Computed values

When willemite-II Si3N4 is calculated with PBEsol, the Poisson's ratio (Hill) is 0.264, the theoretical Vickers hardness (Hv, empirical model) is 22.00 GPa, the vL (polycrystal) is 11.46 km/s, the transverse wave speed cT in a polycrystalline solid is 6.485 km/s and the θD from the mean sound velocity is 1010 K. Experiment gives Si3N4 (P63/m) a Poisson's ratio of 0.25 (ceramic, gas-pressure sintered, 95-99% dense). Experiment gives Si3N4 (phase not stated) a Knoop hardness of 1720 kgf/mm², a longitudinal speed of sound of 11 km/s, a transverse speed of sound of 6.25 km/s (approximate) and a Debye temperature of 1150 K.
We ran PBE on CoHfSi (F-43m) (-2.25% biaxial strain in the (110) plane) and found that its theoretical VBM–CBM gap is 0.00 eV.
When Cu9NiPt2 (P4/mmm) is calculated with SevenNet-0 (machine-learned potential), the volume is 12.4 Å³/atom.
We ran PBE+U on K2Ni3SnF12 (R-3m) and found that its enthalpy of formation is -2.64 eV/atom.